DFT results

ZrO2(-111) (monoclinic, clean surface), C atom (in C12H29N3Ta; bonded to N and 3 C) of reacted Ta(NtBu)(NEt2)3 (split into C12H29N3Ta (on O and Zr) and C4H10N (on Zr)), surface coverage 0.56 nm⁻² by PBEsol ΔSCF on r²SCAN+rVV10 geometries (remark: its lab check passed, but had no case like this; other products may be lower) -> binding energy Eb of the carbon 1s level with respect to the vacuum level of the surface without adsorbates (calibrated to one measured line) 291.22 eV
amorphous Al2O3 with 7.2 OH groups/nm², C atom (bonded to 3 H and C; one of 6 alike) of intact adsorbed 2,2,6,6-tetramethyl-3,5-heptanedione (enol), surface coverage 0.45 nm⁻² by PBEsol ΔSCF on r²SCAN+rVV10 geometries (remark: its lab check passed, but had no case like this; one small patch, and a learned potential made the glass; the surface is metastable, as it has a lower form) -> binding energy Eb of the carbon 1s level with respect to the vacuum level of the surface without adsorbates (calibrated to one measured line) 290.04 eV
pristine p(2×2)-reconstructed Ge(100) with buckled dimers, C atom (in C6H14N; bonded to 3 H and C; one of 4 alike) of the adsorbed product of the step SiH3(NiPr2) → SiH3* + NiPr2*, surface coverage 0.78 nm⁻² by HSE06 ΔSCF on r²SCAN+rVV10 geometries (remark: its lab check passed, but had no case like this; the product may have lower forms) -> binding energy Eb of the carbon 1s level with respect to the vacuum level of the surface without adsorbates (calibrated to one measured line) 289.21 eV
bare W(110), C atom (bonded to 3 C and Ru, and to W of the surface) of intact adsorbed (2,4-dimethylpentadienyl)(ethylcyclopentadienyl)ruthenium, coverage 0.88 per nm² by r²SCAN ΔSCF on r²SCAN+rVV10 geometries (remark: its lab check passed, but had no case like this; partly dissociated, with a bond stretched by over 18%) -> C 1s core-level binding energy (CLBE, Fermi-level reference, aligned to one measured peak) 284.90 eV
clean, symmetrically dimerized (2×1) diamond(100) surface, surface C atom (bonded to 3 C, and to Hf of the adsorbate; 0.1 Å above the adsorbate-free surface's top heavy atom) beside reacted Hf(NMe2)4 (split into C8H23HfN4 (on C) and H (on C)), surface coverage 0.99 nm⁻² by PBEsol ΔSCF on r²SCAN+rVV10 geometries (remark: its lab check passed, but had no case like this; other products may be lower) -> binding energy Eb of the carbon 1s level with respect to the vacuum level of the surface without adsorbates (calibrated to one measured line) 289.01 eV, C 1s core-level shift with respect to the substrate line -2.05 eV
fluorinated monoclinic HfO2(-111), with 18.3 F per nm², C atom (bonded to 3 H, and to Hf of the surface) of intact adsorbed InMe3, coverage 0.76 per nm² by HSE06 ΔSCF on r²SCAN+rVV10 geometries (remark: its lab check passed, but had no case like this; the surface is metastable, as it has a lower form; partly dissociated, with a bond stretched by over 18%; at best metastable, as a reacted form is lower; a bond of the surface opens) -> binding energy Eb of the carbon 1s level with respect to the vacuum level of the surface without adsorbates (calibrated to one measured line) 290.06 eV
bare β-Si3N4 (0001) surface, C atom (bonded to 2 H, O and C; C-O 1.45 Å, C-C 1.51 Å; one of 2 alike) of intact adsorbed Si(OEt)4, surface coverage 0.67 nm⁻² by PBEsol ΔSCF on r²SCAN+rVV10 geometries (remark: its lab check passed, but had no case like this; the surface is metastable, as it has a lower form; partly dissociated, with a bond stretched by over 18%) -> binding energy Eb of the carbon 1s level with respect to the vacuum level of the surface without adsorbates (calibrated to one measured line) 292.04 eV
TiO2(001) (anatase, hydroxylated, terminal OH at 4.7 nm⁻²), C atom (bonded to 3 H and C; C-C 1.48 Å) of intact adsorbed acetylacetone (enol), surface coverage 0.78 nm⁻² by HSE06 ΔSCF on r²SCAN+rVV10 geometries (remark: the real surface's full reconstruction is left out) -> binding energy Eb of the carbon 1s level with respect to the vacuum level of the surface without adsorbates (calibrated to one measured line) 291.25 eV
pristine Cu2O(111), C atom (in C4H10Al; bonded to 3 H and C, and to Cu of the surface; one of 2 alike) of reacted AlEt3 (split into C4H10Al (on Cu and O) and C2H5O (with O from the slab, with no bond to the surface)), surface coverage 0.81 nm⁻² by r²SCAN ΔSCF on r²SCAN+rVV10 geometries (remark: its lab check passed, but had no case like this; another termination may be more stable; the surface is metastable, as it has a lower form; other products may be lower) -> binding energy Eb of the carbon 1s level with respect to the vacuum level of the surface without adsorbates (calibrated to one measured line) 290.29 eV
clean (100) surface of copper, C atom (in CO; bonded to O, and to 4 Cu of the surface) of reacted Mo(CO)6 (split into C5MoO5 (on Cu) and CO (on Cu)), surface coverage 0.99 nm⁻² by PBEsol ΔSCF on r²SCAN+rVV10 geometries (remark: its lab check passed, but had no case like this; other products may be lower) -> C 1s core-level binding energy (CLBE, Fermi-level reference, aligned to one measured peak) 285.58 eV
clean NiSi(010) (Pnma setting, b the shortest axis), C atom (bonded to O and Cr, and to Si and Ni of the surface) of intact adsorbed Cr(CO)6, surface coverage 0.89 nm⁻² by RPBE ΔSCF on r²SCAN+rVV10 geometries (remark: its lab check passed, but had no case like this; the thin slab distorts; the surface is metastable, as it has a lower form; at best metastable, as a reacted form is lower) -> C 1s core-level binding energy (CLBE, Fermi-level reference, aligned to one measured peak) 284.41 eV
α-cristobalite SiO2(101) slab with single (Q3) silanols at a coverage of 4.9 nm⁻², C atom (in C7H9O3Ru; bonded to 2 H and 2 C) of the adsorbed product of the step O-Ru(EtCp)* + O3 → O-Ru(EtCpO3)* (earlier: Ru(EtCp)(dmpd) binds at O-H and loses dmpd as Hdmpd; dmpd = 2,4-dimethylpentadienyl), surface coverage 0.61 nm⁻² by HSE06 ΔSCF on r²SCAN+rVV10 geometries (remark: its lab check passed, but had no case like this; the product may have lower forms) -> binding energy Eb of the carbon 1s level with respect to the vacuum level of the surface without adsorbates (calibrated to one measured line) 290.44 eV